CrB-type NbB: theory against experiment

Density. Calculations give 7.51 g/cm³ with PBE, 7.674 g/cm³ with PBEsol, 7.54 g/cm³ with r2SCAN, 7.5 g/cm³ with BEEF-vdW and 7.58 g/cm³ with r2SCAN+rVV10. In the lab it is 7.57 g/cm³ (δ, orthorhombic, theoretical density), 7.5 g/cm³ (theoretical (X-ray) density) and 7.6 g/cm³ (orthorhombic, theoretical density).

Band gap. Calculations give 0.00 eV with LAK, 0.00 eV with PBEsol, 0.00 eV with r2SCAN+D3(BJ), 0.00 eV with PBE, 0.00 eV with LDA, 0.00 eV with r2SCAN-L, 0.00 eV with HSE06, 0.00 eV with vdW-DF2, 0.00 eV with r2SCAN, 0.00 eV with vdW-DF-C09, 0.00 eV with MN15-L, 0.00 eV with MS-B86bl, 0.00 eV with SCAN+rVV10 and 0.00 eV with revPBE. In the lab it is 0 eV (B_f, a metal, no gap).

Resistivity at 300 K. Calculations give 8.953 μΩ cm with PBEsol, 9.69 μΩ cm with r2SCAN and 9.69 μΩ cm with phonons alone in r2SCAN, at 300 K. Experiment gives 64.5 μΩ cm (CrB type, ceramic, hot-pressed) and 65 μΩ cm (approximate).